Relaxed structures from a DFT study of the etch step (*O)2GeF2 + HF(g) + H2O(g) → (*O)GeF3 + *OH + H2O(g) (HF breaking the Ge-O back bond, with H2O as the proton's relay; once the site has reacted with 1 HF; Ge in place of the reacting Si atom) on α-cristobalite SiO2(101) with 4.9 single silanols per nm²

They can include metastable forms, forms that only their symmetry keeps from distorting, and reference structures, such as a clean host or a free molecule. Many lattices were held, and may come from another functional. Learned potentials proposed many of the starting structures, and made any amorphous part.

A slab (3 F, 1 Ge, 19 H, 64 O and 31 Si atoms), relaxed in r2SCAN+rVV10 with the first 40 atoms held:
118
Lattice="12.8567 0 0 -2.0524 12.6918 0 0 0 25" pbc="T T F"
H 7.08 2.814 6
H 3.353 5.987 6
H -0.375 9.16 6
H 8.755 12.333 6
H 1.73 0.184 6.474
H 10.859 3.357 6.474
H 7.132 6.53 6.474
H 3.405 9.703 6.474
O 5.86 1.102 7.332
O 2.133 4.275 7.332
O 11.262 7.448 7.332
O 7.535 10.621 7.332
Si 6.589 2.542 7.355
Si 2.862 5.715 7.355
Si -0.866 8.888 7.355
Si 8.264 12.061 7.355
Si 2.254 0.295 7.843
O 9.267 0.518 7.774
Si 11.383 3.467 7.843
O 5.539 3.691 7.774
Si 7.656 6.64 7.843
O 1.812 6.864 7.774
Si 3.929 9.813 7.843
O 10.941 10.037 7.774
O 0 2.816 7.898
O 9.129 5.989 7.898
O 5.402 9.162 7.898
O 1.675 12.335 7.898
Si 5.232 0.017 8.345
O 2.383 1.84 8.29
Si 1.505 3.19 8.345
O 11.512 5.013 8.29
Si 10.634 6.363 8.345
O 7.785 8.186 8.29
Si 6.907 9.536 8.345
O 4.058 11.358 8.29
O 7.806 2.577 8.414
O 4.078 5.75 8.414
O 0.351 8.923 8.414
O 9.481 12.096 8.414
Si 5.382 4.902 8.836
Si 9.099 1.708 8.867
O 10.403 2.663 8.872
O 6.68 5.857 8.861
Si 1.647 8.063 8.854
O 2.952 9.022 8.863
Si 10.778 11.237 8.853
O -0.769 12.189 8.864
O 1.551 3.838 9.817
O 10.664 6.998 9.826
O 6.936 10.232 9.787
O 5.288 0.616 9.867
O 5.211 4.334 10.329
O 1.447 7.472 10.34
O 10.552 10.683 10.348
O 8.857 1.075 10.361
H 5.755 12.145 10.941
O 0.061 2.177 11.184
Si 0.844 3.59 11.242
O 9.18 5.429 11.306
Si 10.035 6.803 11.298
Si 6.386 10.013 11.271
Si 4.663 0.51 11.36
O 5.393 8.76 11.355
O 5.507 11.417 11.549
O 1.905 11.771 11.481
O -0.17 4.801 11.556
O 9.068 8.036 11.64
O 3.712 1.776 11.667
Si 5.681 4.683 11.834
Si -1.724 10.9 11.849
Si 9.399 1.388 11.896
Si 1.955 7.68 11.866
O -0.238 10.302 11.925
O 10.874 0.752 12.037
O 3.45 7.088 12.036
O 9.532 2.983 12.075
O 7.105 3.977 12.145
O 5.877 6.262 12.113
O 2.07 9.24 12.241
O -1.627 12.47 12.225
Si 12.413 1.131 12.322
O 7.603 10.008 12.28
O 1.967 3.595 12.4
Si 8.676 4.319 12.368
O 11.213 6.792 12.401
Si 4.953 7.563 12.375
Si 1.256 10.621 12.441
O 5.872 0.639 12.511
Si -0.347 5.894 12.746
Si 3.38 2.928 12.785
O 4.547 4.052 12.789
O 0.95 6.86 12.83
Si 8.874 9.156 12.799
O 10.168 10.116 12.873
O 8.403 0.776 12.986
H 5.906 1.473 13.081
Ge 5.224 12.155 13.449
F 3.954 10.904 13.486
O -0.261 1.835 13.782
O 8.818 4.798 13.907
O 5.22 8.058 13.894
O 1.184 11.111 13.977
O -0.681 5.15 14.148
H 4.939 8.957 14.118
H 9.693 5.022 14.248
F 6.343 11.056 14.199
H 0.515 1.578 14.293
O 3.199 2.298 14.262
H 6.548 3.245 14.317
H -0.339 4.258 14.279
O 8.616 8.527 14.256
O 6.01 2.452 14.426
H 2.038 11.222 14.408
H 7.704 8.328 14.496
H 4.022 2.283 14.771
H 6.527 1.803 14.94
F 6.748 0.151 14.988

A slab (3 F, 1 Ge, 19 H, 64 O and 31 Si atoms), relaxed in r2SCAN+rVV10 with the first 40 atoms held:
118
Lattice="12.8567 0 0 -2.0524 12.6918 0 0 0 25" pbc="T T F"
H 7.08 2.814 6
H 3.353 5.987 6
H -0.375 9.16 6
H 8.755 12.333 6
H 1.73 0.184 6.474
H 10.859 3.357 6.474
H 7.132 6.53 6.474
H 3.405 9.703 6.474
O 5.86 1.102 7.332
O 2.133 4.275 7.332
O 11.262 7.448 7.332
O 7.535 10.621 7.332
Si 6.589 2.542 7.355
Si 2.862 5.715 7.355
Si -0.866 8.888 7.355
Si 8.264 12.061 7.355
Si 2.254 0.295 7.843
O 9.267 0.518 7.774
Si 11.383 3.467 7.843
O 5.539 3.691 7.774
Si 7.656 6.64 7.843
O 1.812 6.864 7.774
Si 3.929 9.813 7.843
O 10.941 10.037 7.774
O 0 2.816 7.898
O 9.129 5.989 7.898
O 5.402 9.162 7.898
O 1.675 12.335 7.898
Si 5.232 0.017 8.345
O 2.383 1.84 8.29
Si 1.505 3.19 8.345
O 11.512 5.013 8.29
Si 10.634 6.363 8.345
O 7.785 8.186 8.29
Si 6.907 9.536 8.345
O 4.058 11.358 8.29
O 7.806 2.577 8.414
O 4.078 5.75 8.414
O 0.351 8.923 8.414
O 9.481 12.096 8.414
Si 9.106 1.717 8.847
Si 10.779 11.238 8.846
O 10.408 2.676 8.87
Si 5.378 4.893 8.853
O 6.685 5.841 8.867
Si 1.651 8.065 8.85
O 2.955 9.018 8.866
O -0.775 12.193 8.866
O 5.23 0.635 9.836
O 1.566 3.876 9.803
O 10.635 6.999 9.829
O 6.934 10.192 9.818
O 8.944 1.116 10.346
O 1.448 7.485 10.344
O 10.565 10.651 10.332
O 5.194 4.317 10.357
O 0.284 2.118 11.208
O 5.741 8.321 11.211
Si 4.624 0.368 11.309
Si 0.956 3.587 11.259
Si 10.04 6.784 11.313
Si 6.296 9.849 11.261
O 1.796 11.637 11.29
O 9.274 5.355 11.351
O -0.126 4.721 11.636
O 3.575 1.548 11.688
O 9.025 7.982 11.681
O 5.017 10.729 11.653
Si 9.581 1.33 11.81
Si -1.709 10.811 11.832
Si 5.744 4.45 11.873
Si 2.015 7.635 11.853
H 4.953 11.671 11.886
O 11.062 0.726 11.967
O 7.219 3.811 12.039
O 3.51 7.035 11.954
O -0.265 10.102 11.953
O 9.634 2.887 12.209
O -1.487 12.369 12.212
O 5.875 0.354 12.33
Si 12.603 1.06 12.311
Si 5.046 7.381 12.332
O 2.111 9.18 12.316
Si 1.245 10.544 12.343
O 2.138 3.651 12.364
Si 8.743 4.23 12.386
O 5.835 5.975 12.374
O 11.269 6.802 12.367
O 7.495 10.024 12.354
O 8.638 0.466 12.839
Si 3.392 2.728 12.78
Si -0.314 5.887 12.753
O 1.017 6.806 12.827
Si 8.804 9.153 12.793
O 10.11 10.104 12.843
O 4.757 3.607 12.853
H 5.871 0.805 13.201
O -0.111 1.722 13.792
O 5.235 8.044 13.807
O 1.339 11.254 13.805
O 8.8 4.747 13.92
H 5.009 8.975 13.916
H 0.761 1.651 14.206
O 3.013 2.14 14.248
O -0.69 5.214 14.186
H 9.658 5.014 14.273
O 8.587 8.548 14.275
Ge 6.853 12.331 14.312
H 5.971 2.625 14.371
H -0.307 4.352 14.382
H 7.729 8.143 14.452
F 5.775 11.028 14.529
H 1.114 10.724 14.573
F 8.441 11.845 14.644
H 3.719 1.679 14.719
O 5.89 1.711 14.68
H 6.667 1.541 15.232
F 8.447 0.712 15.58

A slab (3 F, 1 Ge, 19 H, 64 O and 31 Si atoms), relaxed in r2SCAN+rVV10 with the first 40 atoms held:
118
Lattice="12.8567 0 0 -2.0524 12.6918 0 0 0 25" pbc="T T F"
H 7.08 2.814 6
H 3.353 5.987 6
H -0.375 9.16 6
H 8.755 12.333 6
H 1.73 0.184 6.474
H 10.859 3.357 6.474
H 7.132 6.53 6.474
H 3.405 9.703 6.474
O 5.86 1.102 7.332
O 2.133 4.275 7.332
O 11.262 7.448 7.332
O 7.535 10.621 7.332
Si 6.589 2.542 7.355
Si 2.862 5.715 7.355
Si -0.866 8.888 7.355
Si 8.264 12.061 7.355
Si 2.254 0.295 7.843
O 9.267 0.518 7.774
Si 11.383 3.467 7.843
O 5.539 3.691 7.774
Si 7.656 6.64 7.843
O 1.812 6.864 7.774
Si 3.929 9.813 7.843
O 10.941 10.037 7.774
O 0 2.816 7.898
O 9.129 5.989 7.898
O 5.402 9.162 7.898
O 1.675 12.335 7.898
Si 5.232 0.017 8.345
O 2.383 1.84 8.29
Si 1.505 3.19 8.345
O 11.512 5.013 8.29
Si 10.634 6.363 8.345
O 7.785 8.186 8.29
Si 6.907 9.536 8.345
O 4.058 11.358 8.29
O 7.806 2.577 8.414
O 4.078 5.75 8.414
O 0.351 8.923 8.414
O 9.481 12.096 8.414
Si 9.102 1.719 8.849
Si 5.379 4.891 8.836
O 10.408 2.667 8.87
O 6.676 5.852 8.861
Si 1.652 8.063 8.86
O 2.953 9.026 8.864
Si 10.78 11.238 8.853
O -0.771 12.191 8.864
O 5.27 0.637 9.843
O 1.571 3.874 9.801
O 10.635 7.035 9.813
O 6.916 10.149 9.834
O 8.873 1.104 10.342
O 5.206 4.232 10.293
O 1.496 7.497 10.366
O 10.566 10.687 10.352
H 5.595 12.08 10.739
O 0.157 2.237 11.229
Si 4.613 0.495 11.317
Si 0.915 3.664 11.254
O 9.191 5.473 11.315
Si 10.008 6.867 11.293
Si 6.319 10.067 11.33
O 1.815 11.758 11.374
O 5.398 8.77 11.549
O 5.4 11.449 11.453
O 3.578 1.714 11.601
O -0.111 4.867 11.56
O 9.031 8.106 11.64
Si 9.514 1.415 11.819
Si 5.748 4.566 11.779
O 10.976 0.756 11.916
O 5.884 6.165 11.935
Si 1.998 7.696 11.9
Si -1.725 10.908 11.857
O 9.652 3.006 12.048
O 7.194 3.897 12.036
O -0.263 10.242 11.981
O 3.473 7.085 12.128
O -1.558 12.477 12.216
Si 12.494 1.148 12.31
Si 8.732 4.308 12.341
O 2.098 9.264 12.283
O 5.754 0.675 12.441
O 2.068 3.692 12.387
O 11.219 6.865 12.363
Si 5.024 7.45 12.418
O 7.525 10.132 12.382
Si 1.249 10.632 12.392
Si 3.423 2.881 12.725
Si -0.35 5.963 12.738
O 4.679 3.893 12.787
Si 8.813 9.23 12.801
O 0.955 6.913 12.86
O 10.12 10.179 12.88
O 8.607 0.735 12.96
Ge 7.079 0.018 13.323
O -0.16 1.723 13.815
O 8.979 4.765 13.874
F 4.969 11.109 13.93
O 1.375 11.291 13.87
H -0.399 2.639 14.009
O 5.399 7.733 13.97
O -0.636 5.168 14.129
O 3.369 2.291 14.244
O 8.557 8.565 14.248
H 8.186 5.066 14.36
H 11.304 5.206 14.434
H 2.639 1.714 14.493
H 5.627 6.922 14.461
H 7.631 8.408 14.473
H 1.43 10.709 14.631
F 6.487 5.289 14.841
F 6.794 0.817 14.855
H 4.789 2.953 15.237
H 6.108 4.365 15.169
H 6.227 2.433 15.388
O 5.658 3.192 15.613

A slab (3 F, 1 Ge, 19 H, 64 O and 31 Si atoms), relaxed in r2SCAN+rVV10 with the first 40 atoms held:
118
Lattice="12.8567 0 0 -2.0524 12.6918 0 0 0 25" pbc="T T F"
H 7.08 2.814 6
H 3.353 5.987 6
H -0.375 9.16 6
H 8.755 12.333 6
H 1.73 0.184 6.474
H 10.859 3.357 6.474
H 7.132 6.53 6.474
H 3.405 9.703 6.474
O 5.86 1.102 7.332
O 2.133 4.275 7.332
O 11.262 7.448 7.332
O 7.535 10.621 7.332
Si 6.589 2.542 7.355
Si 2.862 5.715 7.355
Si -0.866 8.888 7.355
Si 8.264 12.061 7.355
Si 2.254 0.295 7.843
O 9.267 0.518 7.774
Si 11.383 3.467 7.843
O 5.539 3.691 7.774
Si 7.656 6.64 7.843
O 1.812 6.864 7.774
Si 3.929 9.813 7.843
O 10.941 10.037 7.774
O 0 2.816 7.898
O 9.129 5.989 7.898
O 5.402 9.162 7.898
O 1.675 12.335 7.898
Si 5.232 0.017 8.345
O 2.383 1.84 8.29
Si 1.505 3.19 8.345
O 11.512 5.013 8.29
Si 10.634 6.363 8.345
O 7.785 8.186 8.29
Si 6.907 9.536 8.345
O 4.058 11.358 8.29
O 7.806 2.577 8.414
O 4.078 5.75 8.414
O 0.351 8.923 8.414
O 9.481 12.096 8.414
Si 9.101 1.718 8.849
Si 5.379 4.893 8.84
Si 10.782 11.237 8.847
O 10.409 2.664 8.872
O 6.678 5.852 8.861
Si 1.65 8.064 8.852
O 2.953 9.024 8.863
O -0.774 12.195 8.865
O 5.276 0.637 9.841
O 1.53 3.868 9.81
O 10.671 7.04 9.807
O 6.935 10.133 9.846
O 8.87 1.095 10.34
O 5.21 4.259 10.308
O 1.462 7.483 10.343
O 10.588 10.651 10.334
H 5.628 12.026 10.763
Si 4.643 0.487 11.325
O 0.226 2.228 11.327
Si 0.944 3.674 11.3
O 9.28 5.42 11.28
Si 10.06 6.835 11.285
Si 6.357 10.012 11.35
O 1.849 11.749 11.387
O 5.43 8.72 11.536
O 5.451 11.409 11.494
O 3.613 1.702 11.626
O 9.053 8.05 11.634
O -0.095 4.853 11.658
O 11.007 0.704 11.849
Si 9.545 1.379 11.805
Si 5.796 4.557 11.788
Si 2.034 7.685 11.848
Si -1.678 10.864 11.827
O 7.248 3.879 11.982
O 5.941 6.147 12.01
O 3.496 7.025 11.984
O -0.212 10.213 11.961
O 9.689 2.961 12.065
O 2.192 9.256 12.204
O -1.519 12.435 12.178
Si 12.509 1.088 12.303
Si 8.781 4.282 12.317
O 5.81 0.659 12.425
O 2.153 3.733 12.37
O 11.251 6.867 12.373
Si 5.009 7.412 12.414
O 7.554 10.056 12.419
Si 1.302 10.59 12.382
Si 3.473 2.885 12.735
O 4.763 3.85 12.808
Si -0.298 6.003 12.797
Si 8.863 9.173 12.795
O 10.158 10.147 12.85
O 1.002 6.96 12.855
O 8.676 0.67 12.962
Ge 5.076 12.671 13.305
O -0.245 1.69 13.812
O 8.995 4.787 13.839
O 1.36 11.13 13.911
F 4.909 11.085 13.942
O 5.163 7.731 13.983
O 8.586 8.514 14.243
O 3.376 2.303 14.257
H 8.176 5.005 14.334
O -0.514 5.384 14.273
H 11.481 4.988 14.447
H 12.23 1.182 14.532
H 2.559 1.875 14.529
H 5.635 7.067 14.506
H 2.048 10.778 14.483
H 9.26 7.94 14.615
F 6.859 0.796 14.834
F 6.582 5.236 14.888
H 6.182 4.336 15.208
H 4.81 2.943 15.276
H 6.232 2.376 15.402
O 5.688 3.145 15.652

A slab (3 F, 1 Ge, 17 H, 63 O and 31 Si atoms), relaxed in r2SCAN+rVV10 with the first 40 atoms held:
115
Lattice="12.8567 0 0 -2.0524 12.6918 0 0 0 25" pbc="T T F"
H 7.08 2.814 6
H 3.353 5.987 6
H -0.375 9.16 6
H 8.755 12.333 6
H 1.73 0.184 6.474
H 10.859 3.357 6.474
H 7.132 6.53 6.474
H 3.405 9.703 6.474
O 5.86 1.102 7.332
O 2.133 4.275 7.332
O 11.262 7.448 7.332
O 7.535 10.621 7.332
Si 6.589 2.542 7.355
Si 2.862 5.715 7.355
Si -0.866 8.888 7.355
Si 8.264 12.061 7.355
Si 2.254 0.295 7.843
O 9.267 0.518 7.774
Si 11.383 3.467 7.843
O 5.539 3.691 7.774
Si 7.656 6.64 7.843
O 1.812 6.864 7.774
Si 3.929 9.813 7.843
O 10.941 10.037 7.774
O 0 2.816 7.898
O 9.129 5.989 7.898
O 5.402 9.162 7.898
O 1.675 12.335 7.898
Si 5.232 0.017 8.345
O 2.383 1.84 8.29
Si 1.505 3.19 8.345
O 11.512 5.013 8.29
Si 10.634 6.363 8.345
O 7.785 8.186 8.29
Si 6.907 9.536 8.345
O 4.058 11.358 8.29
O 7.806 2.577 8.414
O 4.078 5.75 8.414
O 0.351 8.923 8.414
O 9.481 12.096 8.414
Si 9.107 1.72 8.852
O 10.408 2.678 8.864
Si 5.378 4.89 8.856
O 6.68 5.846 8.864
Si 1.65 8.064 8.851
O 2.956 9.022 8.876
Si 10.78 11.238 8.851
O -0.773 12.192 8.866
O 5.236 0.635 9.836
O 1.544 3.856 9.812
O 10.661 7.03 9.814
O 6.895 10.159 9.834
O 5.188 4.299 10.349
O 1.448 7.478 10.342
O 10.573 10.66 10.345
O 8.947 1.149 10.358
O 0.143 2.168 11.223
O 9.165 5.418 11.22
O 5.621 8.304 11.232
O 1.73 11.621 11.204
Si 4.554 0.363 11.274
Si 0.895 3.601 11.261
Si 9.988 6.814 11.259
Si 6.224 9.81 11.261
O 3.503 1.539 11.62
O -0.138 4.793 11.605
O 8.993 8.037 11.602
H 4.121 10.363 11.551
O 4.975 10.818 11.584
Si 9.49 1.428 11.854
Si 5.697 4.422 11.885
Si 1.957 7.666 11.869
Si 11.065 10.866 11.874
O 10.938 0.771 12.105
O 7.194 3.841 12.053
O 3.427 7.036 12.059
O -0.342 10.183 12.088
O 9.634 3.003 12.181
O 2.096 9.245 12.229
O -1.602 12.43 12.233
H 4.367 12.437 12.215
Si 8.708 4.325 12.328
Si 1.194 10.591 12.345
O 5.685 0.352 12.438
Si 12.49 1.126 12.363
O 2.07 3.629 12.375
O 5.781 5.958 12.361
O 11.157 6.792 12.378
Si 4.978 7.351 12.39
O 7.38 10 12.372
Si 3.337 2.693 12.748
Si -0.383 5.923 12.743
Si 8.712 9.154 12.747
O 8.421 0.694 12.836
O 4.674 3.59 12.817
O 0.898 6.913 12.832
O 9.981 10.156 12.842
O -0.141 1.802 13.824
O 8.889 4.963 13.814
O 5.075 8.078 13.829
O 1.355 11.264 13.818
H 0.766 1.765 14.169
O 2.925 2.023 14.175
H 9.785 4.924 14.179
O -0.748 5.214 14.162
H 5.952 8.245 14.197
O 8.355 8.44 14.162
H 2.233 11.221 14.214
Ge 7.767 0.867 14.411
H 3.382 1.215 14.433
H -0.341 4.362 14.357
H 8.763 7.591 14.362
F 6.718 2.185 14.632
F 4.89 12.133 14.848
F 9.03 1.081 15.534

A slab (3 F, 1 Ge, 17 H, 63 O and 31 Si atoms), relaxed in r2SCAN+rVV10 with the first 40 atoms held:
115
Lattice="12.8567 0 0 -2.0524 12.6918 0 0 0 25" pbc="T T F"
H 7.08 2.814 6
H 3.353 5.987 6
H -0.375 9.16 6
H 8.755 12.333 6
H 1.73 0.184 6.474
H 10.859 3.357 6.474
H 7.132 6.53 6.474
H 3.405 9.703 6.474
O 5.86 1.102 7.332
O 2.133 4.275 7.332
O 11.262 7.448 7.332
O 7.535 10.621 7.332
Si 6.589 2.542 7.355
Si 2.862 5.715 7.355
Si -0.866 8.888 7.355
Si 8.264 12.061 7.355
Si 2.254 0.295 7.843
O 9.267 0.518 7.774
Si 11.383 3.467 7.843
O 5.539 3.691 7.774
Si 7.656 6.64 7.843
O 1.812 6.864 7.774
Si 3.929 9.813 7.843
O 10.941 10.037 7.774
O 0 2.816 7.898
O 9.129 5.989 7.898
O 5.402 9.162 7.898
O 1.675 12.335 7.898
Si 5.232 0.017 8.345
O 2.383 1.84 8.29
Si 1.505 3.19 8.345
O 11.512 5.013 8.29
Si 10.634 6.363 8.345
O 7.785 8.186 8.29
Si 6.907 9.536 8.345
O 4.058 11.358 8.29
O 7.806 2.577 8.414
O 4.078 5.75 8.414
O 0.351 8.923 8.414
O 9.481 12.096 8.414
Si 9.106 1.72 8.845
Si 10.78 11.238 8.849
O 10.409 2.674 8.869
Si 5.378 4.892 8.855
O 6.683 5.843 8.865
Si 1.651 8.065 8.854
O 2.955 9.018 8.865
O -0.773 12.192 8.866
O 5.257 0.639 9.836
O 1.552 3.871 9.805
O 10.641 7.018 9.821
O 6.911 10.157 9.83
O 5.197 4.296 10.35
O 10.566 10.672 10.345
O 8.923 1.139 10.35
O 1.446 7.497 10.353
O 0.192 2.156 11.207
Si 4.558 0.397 11.268
Si 0.904 3.609 11.252
O 9.136 5.422 11.252
Si 9.971 6.815 11.271
O 5.667 8.339 11.28
Si 6.224 9.865 11.268
O 1.771 11.654 11.294
O 3.478 1.584 11.516
O -0.164 4.768 11.593
O 8.99 8.045 11.623
O 4.96 10.811 11.551
Si 9.528 1.414 11.819
Si 5.687 4.436 11.889
Si 1.959 7.661 11.883
Si 11.092 10.862 11.864
H 4.976 11.7 11.923
O 10.981 0.773 12.045
O 3.438 7.045 12.047
O -0.311 10.19 12.037
O 9.626 2.987 12.145
O 7.176 3.819 12.093
O -1.568 12.425 12.24
Si 12.53 1.119 12.342
Si 8.701 4.305 12.344
O 2.056 9.212 12.327
O 2.073 3.656 12.375
O 5.769 5.967 12.358
O 11.154 6.781 12.378
Si 4.981 7.381 12.399
O 7.414 10.069 12.365
Si 1.217 10.584 12.381
O 5.679 0.439 12.457
H 6.284 1.19 12.488
Si 3.323 2.681 12.702
Si -0.392 5.902 12.734
Si 8.723 9.188 12.75
O 4.681 3.557 12.81
O 0.909 6.858 12.826
O 10.025 10.145 12.842
O 8.505 0.648 12.854
O -0.147 1.807 13.806
O 8.899 4.9 13.841
O 5.058 8.049 13.869
O 1.328 11.283 13.853
O 2.926 1.934 14.096
O -0.768 5.185 14.148
H 3.294 1.053 14.244
H 0.751 1.763 14.17
H 9.809 4.906 14.173
H 5.928 8.298 14.208
O 8.335 8.502 14.172
H -0.359 4.332 14.337
H 8.779 7.686 14.425
H 1.982 10.906 14.45
Ge 6.721 12.572 14.381
F 5.578 11.334 14.591
F 8.283 11.941 14.599
F 8.514 1.019 15.618

A slab (3 F, 1 Ge, 17 H, 63 O and 31 Si atoms), relaxed in r2SCAN+rVV10 with the first 40 atoms held:
115
Lattice="12.8567 0 0 -2.0524 12.6918 0 0 0 25" pbc="T T F"
H 7.08 2.814 6
H 3.353 5.987 6
H -0.375 9.16 6
H 8.755 12.333 6
H 1.73 0.184 6.474
H 10.859 3.357 6.474
H 7.132 6.53 6.474
H 3.405 9.703 6.474
O 5.86 1.102 7.332
O 2.133 4.275 7.332
O 11.262 7.448 7.332
O 7.535 10.621 7.332
Si 6.589 2.542 7.355
Si 2.862 5.715 7.355
Si -0.866 8.888 7.355
Si 8.264 12.061 7.355
Si 2.254 0.295 7.843
O 9.267 0.518 7.774
Si 11.383 3.467 7.843
O 5.539 3.691 7.774
Si 7.656 6.64 7.843
O 1.812 6.864 7.774
Si 3.929 9.813 7.843
O 10.941 10.037 7.774
O 0 2.816 7.898
O 9.129 5.989 7.898
O 5.402 9.162 7.898
O 1.675 12.335 7.898
Si 5.232 0.017 8.345
O 2.383 1.84 8.29
Si 1.505 3.19 8.345
O 11.512 5.013 8.29
Si 10.634 6.363 8.345
O 7.785 8.186 8.29
Si 6.907 9.536 8.345
O 4.058 11.358 8.29
O 7.806 2.577 8.414
O 4.078 5.75 8.414
O 0.351 8.923 8.414
O 9.481 12.096 8.414
Si 9.113 1.724 8.844
Si 1.65 8.061 8.846
Si 10.778 11.239 8.849
O 10.409 2.684 8.862
Si 5.379 4.892 8.851
O 6.681 5.846 8.865
O 2.948 9.023 8.869
O -0.772 12.19 8.866
O 1.523 3.884 9.794
O 10.663 7.02 9.817
O 6.908 10.141 9.839
O 5.23 0.605 9.876
O 8.972 1.149 10.339
O 5.19 4.283 10.336
O 1.431 7.446 10.324
O 10.565 10.666 10.345
O 0.168 2.162 11.209
Si 0.852 3.629 11.228
O 9.153 5.387 11.202
Si 9.959 6.793 11.245
O 1.576 11.69 11.18
Si 4.436 0.408 11.267
O 5.435 8.483 11.272
Si 6.187 9.922 11.278
O 3.441 1.663 11.526
O -0.228 4.784 11.557
O 8.959 8.014 11.567
O 5.101 11.073 11.584
Si 9.468 1.416 11.854
Si 5.671 4.495 11.869
Si 1.905 7.637 11.858
Si 11.005 10.866 11.886
H 5.471 11.931 11.876
O 10.94 0.812 12.115
O 7.149 3.897 12.121
O 3.368 7.028 12.106
O -0.408 10.165 12.142
O 9.57 2.987 12.227
O 5.758 6.057 12.237
O 1.994 9.222 12.197
Si 1.137 10.571 12.248
O 2.024 3.738 12.335
Si 8.683 4.333 12.346
O -1.633 12.424 12.257
Si 12.491 1.145 12.361
O 11.105 6.781 12.39
Si 4.91 7.427 12.389
O 7.357 9.947 12.402
O 5.409 0.383 12.586
O 8.382 0.58 12.7
Si 3.285 2.796 12.696
Si -0.441 5.894 12.723
Si 8.685 9.101 12.743
O 4.635 3.673 12.81
O 0.84 6.881 12.814
O 9.933 10.137 12.842
H 8.121 0.737 13.618
O 1.472 11.337 13.696
O -0.116 1.844 13.812
O 8.899 5.027 13.807
O 5.035 8.014 13.886
H 0.81 1.862 14.11
O 2.823 2.145 14.11
O -0.787 5.153 14.131
H 9.805 4.992 14.15
H 8.655 7.412 14.222
H 5.901 8.294 14.203
O 8.407 8.342 14.152
Ge 3.422 12.381 14.164
H -0.418 4.273 14.275
F 3.89 10.78 14.501
H 1.226 10.868 14.503
H 3.404 1.592 14.653
F 6.878 0.502 14.801
F 4.405 0.346 15.364

A slab (3 F, 1 Ge, 17 H, 63 O and 31 Si atoms), relaxed in r2SCAN+rVV10 with the first 40 atoms held:
115
Lattice="12.8567 0 0 -2.0524 12.6918 0 0 0 25" pbc="T T F"
H 7.08 2.814 6
H 3.353 5.987 6
H -0.375 9.16 6
H 8.755 12.333 6
H 1.73 0.184 6.474
H 10.859 3.357 6.474
H 7.132 6.53 6.474
H 3.405 9.703 6.474
O 5.86 1.102 7.332
O 2.133 4.275 7.332
O 11.262 7.448 7.332
O 7.535 10.621 7.332
Si 6.589 2.542 7.355
Si 2.862 5.715 7.355
Si -0.866 8.888 7.355
Si 8.264 12.061 7.355
Si 2.254 0.295 7.843
O 9.267 0.518 7.774
Si 11.383 3.467 7.843
O 5.539 3.691 7.774
Si 7.656 6.64 7.843
O 1.812 6.864 7.774
Si 3.929 9.813 7.843
O 10.941 10.037 7.774
O 0 2.816 7.898
O 9.129 5.989 7.898
O 5.402 9.162 7.898
O 1.675 12.335 7.898
Si 5.232 0.017 8.345
O 2.383 1.84 8.29
Si 1.505 3.19 8.345
O 11.512 5.013 8.29
Si 10.634 6.363 8.345
O 7.785 8.186 8.29
Si 6.907 9.536 8.345
O 4.058 11.358 8.29
O 7.806 2.577 8.414
O 4.078 5.75 8.414
O 0.351 8.923 8.414
O 9.481 12.096 8.414
Si 9.107 1.719 8.845
Si 10.779 11.238 8.846
O 10.409 2.674 8.869
Si 5.377 4.893 8.855
O 6.684 5.842 8.866
Si 1.651 8.066 8.853
O 2.955 9.02 8.866
O -0.771 12.19 8.867
O 5.26 0.63 9.84
O 1.561 3.867 9.807
O 10.63 6.999 9.829
O 6.924 10.174 9.825
O 8.931 1.127 10.347
O 10.559 10.66 10.334
O 5.185 4.314 10.354
O 1.445 7.505 10.354
O 0.238 2.114 11.194
O 5.709 8.304 11.228
Si 4.603 0.386 11.291
Si 0.927 3.578 11.255
O 9.215 5.362 11.313
Si 10.009 6.778 11.303
Si 6.282 9.825 11.266
O 1.856 11.626 11.352
O 3.504 1.548 11.555
O -0.153 4.718 11.615
O 5.003 10.73 11.635
O 9.007 7.987 11.673
Si 9.554 1.357 11.818
Si -1.727 10.826 11.837
Si 5.702 4.422 11.887
Si 1.985 7.635 11.876
H 5.027 11.66 11.891
O 11.02 0.733 12.005
O 7.185 3.784 12.036
O 3.478 7.037 11.986
O -0.271 10.139 11.953
O 9.617 2.916 12.203
O -1.523 12.384 12.228
Si 12.566 1.076 12.322
O 5.754 0.449 12.447
O 2.096 3.628 12.376
Si 8.704 4.248 12.374
O 5.787 5.944 12.398
O 11.225 6.774 12.371
Si 5.02 7.363 12.358
O 2.073 9.173 12.374
O 7.472 10.006 12.36
Si 1.234 10.551 12.384
H 6.335 1.218 12.473
Si 3.348 2.666 12.722
Si -0.35 5.866 12.748
O 8.553 0.525 12.824
O 4.705 3.542 12.814
O 0.973 6.798 12.824
Si 8.791 9.15 12.795
O 10.095 10.106 12.839
O -0.129 1.759 13.79
O 5.229 8.027 13.828
O 1.293 11.281 13.843
O 8.772 4.802 13.889
H 5.011 8.959 13.946
O 2.958 1.95 14.133
H 0.766 1.723 14.164
H 9.636 5.042 14.249
O -0.713 5.176 14.174
H 3.402 1.118 14.338
H -0.374 4.289 14.338
O 8.597 8.542 14.278
Ge 6.755 12.422 14.336
H 7.755 8.111 14.463
F 5.703 11.091 14.505
H 1.047 10.759 14.61
F 8.352 11.912 14.603
F 8.391 0.796 15.594
